Calculated properties

compound & space group & case & theory & remark & substitution energy [eV] \\
\hline
hexagonal Pd6Sn2Te & #189 & Pb replacing Pd (13-fold site), 1 in 18 & MACE-MPA-0 (machine-learned potential) & - & 1.43 \\
trigonal SrBi2O6 & #162 & Y replacing Sr, 1 in 6 & r2SCAN & - & -1.65 \\
MoB & C2/c & Ru substituting for Mo, 1 in 14 & HSE06 & - & 0.82 \\
monoclinic La6GeTe3S2 & #12 & P replacing Te (site 2 of 2), 1 in 9 & HSE06 & - & 0.26 \\
monoclinic Ag2Zn3Al2 & #12 & Cd replacing Al, 1 in 8 & PBEsol+D3(BJ) & doubtful: it includes the strain energy of another functional's geometry & 0.13 \\
orthorhombic CuRhSiS4 & #74 & Ir replacing Rh, 1 in 4 & PET-OMAD-S+D3(BJ) (machine-learned potential) & - & 0.30 \\
rhombohedral CsLaSTe & #160 & Lu replacing La, 1 in 13 & HSE06 & - & 0.72 \\
monoclinic InGa6As7 & #8 & P replacing As (site 5 of 7), 1 in 21 & SevenNet-l3i5 (machine-learned potential) & - & -0.12 \\
rhombohedral CdAlAsSe & #160 & Hg replacing Al, 1 in 7 & HSE06 & - & 2.56 \\
monoclinic Cu2CdGeSe4 & #7 & Al replacing Cd, 1 in 4 & HSE06 & - & 0.46 \\
monoclinic Sc4HfTiO10 & #8 & Cd replacing Sc (site 1 of 4), 1 in 12 & r2SCAN & - & 8.82 \\
tetragonal Au9CuIn2 & #123 & Ag replacing Au (site 4 of 4), 1 in 18 & rVV10 & doubtful: it includes the strain energy of another functional's geometry & -0.06 \\
CaCuF5 & C2/c & Y substituting for Ca, 1 in 4 & N12 & not the ground state; doubtful: it includes the strain energy of another functional's geometry & -4.60 \\
monoclinic Au3SnP7 & #11 & Al replacing Sn, 1 in 4 & PBEsol & - & -0.90 \\
CsCl-type RhAl & - & Sb replacing Al, 1 in 16 & WC & doubtful: it includes the strain energy of another functional's geometry & 3.27 \\
orthorhombic TaIr & #51 & Co replacing Ir (site 2 of 2), 1 in 12 & PBEsol & - & 1.02 \\
monoclinic Mg2RhAl4Ge2 & #12 & In replacing Al, 1 in 16 & PET-OMAD-S (machine-learned potential) & - & 0.81 \\
hcp Al & - & Au on a lattice site, 1 in 36 & revTPSS & doubtful: it includes the strain energy of another functional's geometry & -0.39 \\
D011 NiAl3 & - & Pb replacing Al (3-fold site), 1 in 24 & r2SCAN+SOC & doubtful: it includes the strain energy of another functional's geometry & 2.20 \\
triclinic Ca2Ru3O8 & #1 & P replacing O (site 7 of 8), 1 in 16 & r2SCAN+rVV10 & doubtful: it includes the strain energy of another functional's geometry & 3.12 \\
tetragonal Nb14VSn & #123 & Ta replacing Nb (site 3 of 5), 1 in 28 & PET-OMAD-S (machine-learned potential) & - & 0.07 \\
1T-TiS2 & - & Pt replacing Ti, 1 in 9 & SCAN+rVV10 & doubtful: it includes the strain energy of another functional's geometry & 3.59 \\
Ba2MgAu4Si3 & P-4m2 & As substituting for Si (4-fold site), 1 in 12 & r2SCAN & - & -0.66 \\
Zn4SSeTe2 & R3m & Sb substituting for Zn (next to 3 S and 1 Te), 1 in 16 & r2SCAN & - & 2.59 \\
tetragonal Pd9CuZn2 & #123 & Ga replacing Zn, 1 in 8 & HSE06 & - & -0.67 \\
TiAl3-type Pd3In & #139 & Tl replacing In, 1 in 8 & r2SCAN+SOC & doubtful: it includes the strain energy of another functional's geometry & 0.98 \\
MgAlB4 & P6/mmm & Tl substituting for Al, 1 in 4 & LDA & doubtful: it includes the strain energy of another functional's geometry & 5.19 \\
tetragonal Ba2MnO4 & #139 & Rb replacing Ba, 1 in 10 & HSE06 & not the ground state & 5.18 \\
Zn3In2Se6 & R3 & Br substituting for Se (site 1 of 4), 1 in 18 & WC & doubtful: it includes the strain energy of another functional's geometry & 0.78 \\
Pt5Pd & P4/mmm & Fe substituting for Pd, 1 in 4 & r2SCAN & doubtful & -0.96 \\
rhombohedral SnGeSi3 & #166 & Mg replacing Sn, 1 in 6 & r2SCAN & - & 1.28 \\
cubic Fe11Si5 & #221 & Pt replacing Fe (next to 3 Fe and 5 Si), 1 in 22 & OFR2 & doubtful: it includes the strain energy of another functional's geometry & 0.61 \\